{"compound": "CaFeRuSi₂", "space_group": "I4̄m2", "method": "r2SCAN", "Fe atomic magnetic moment μ(Fe) [μB]": 2.34, "Ru atomic magnetic moment μ(Ru) [μB]": 0.10, "Si atomic magnetic moment μ(Si) [μB]": -0.06}
{"compound": "Fe₆CoIr", "space_group": "P4/mmm", "method": "r2SCAN", "Co atomic magnetic moment μ(Co) [μB]": 1.99, "Ir atomic magnetic moment μ(Ir) [μB]": 0.79}
{"compound": "CrPoBr", "space_group": "P3m1", "method": "r2SCAN+rVV10", "Cr atomic magnetic moment μ(Cr) [μB]": 3.27, "Po atomic magnetic moment μ(Po) [μB]": -0.27}
{"compound": "Sc₂In₃UTe₆", "space_group": "C2/m", "method": "r2SCAN+rVV10", "Sc atomic magnetic moment μ(Sc) [μB]": 0.04, "U atomic magnetic moment μ(U) [μB]": 2.70}
{"compound": "Y4SnBi2", "space_group": "I-42d", "method": "r2SCAN+rVV10", "Y atomic magnetic moment μ(Y) [μB]": 0.25, "Sn atomic magnetic moment μ(Sn) [μB]": -0.07, "Bi atomic magnetic moment μ(Bi) [μB]": -0.05}
{"compound": "La₂ScTiO₆", "space_group": "P2₁/c", "method": "r2SCAN+U", "Ti atomic magnetic moment μ(Ti) [μB]": 0.66}
{"compound": "Ba₃Au", "space_group": "Pnma", "method": "r2SCAN", "Au atomic magnetic moment μ(Au) [μB]": 0.04}
{"compound": "Cm3CoAl3Ge2", "space_group": "P-62m", "method": "r2SCAN", "Cm magnetic moment [μB]": 6.75, "Co atomic magnetic moment μ(Co) [μB]": 0.43, "Al atomic magnetic moment μ(Al) [μB]": -0.03, "Ge atomic magnetic moment μ(Ge) [μB]": -0.09}